First-principles data

Compound  System  Theory  Remark  Result
CH₃OH adsorbate on Ir(211)  -  RPBE//rev-vdW-DF2  the same calculation in rev-vdW-DF2 missed its lab check  energy of adsorption (negative = exothermic) -0.27 eV; formation energy relative to CH₄(g), H₂O(g) and H₂(g) 1.02 eV
Ta(NMe2)5 adsorbed on Si(100)-(2×1), with one F on each dimer atom  molecularly adsorbed at 0.85 per nm²  ωB97M-V//r²SCAN+rVV10  not checked against measurements; at best metastable, as a reacted form is lower in r2SCAN+rVV10  adsorption energy, defined as E(adsorbate/surface) − E(surface) − E(free adsorbate) -1.21 eV
atomic Zn adsorbed on Mo(110)  -  RPBE//rev-vdW-DF2  the same calculation in rev-vdW-DF2 missed its lab check  energy of adsorption (negative = exothermic) -1.11 eV; formation energy relative to Zn(s) -0.39 eV
Al(CH₂CHCH₂)I₂ on the Al/Rh-terminated (110) surface of RhAl  -  rev-vdW-DF2  this method missed its lab check; some starts fell apart, so it may be short-lived  energy of adsorption (negative = exothermic) -3.51 eV; formation energy (reference phases: Al(s), CH₄(g), HI(g), H₂(g)) -2.05 eV